At the TASK level, carbon interstitial close to the amorphous HfO2/amorphous InGaZn4O7 interface (on the amorphous HfO2 side of interface 2 at 0.4 Å, 3 O neighbours in the +4 state and 2 O + 1 Zn in the +2 state) (remark: one site in one model; one charge is only metastable; not converged with the cell's size; its depth differs with its charge; the same calculation in HSE06 missed its lab check) shows a (+4/+3) charge transition level above the a-InGaZn4O7 VBM of 3.61 eV and a (+4/+2) charge transition level above the a-InGaZn4O7 VBM of 2.34 eV.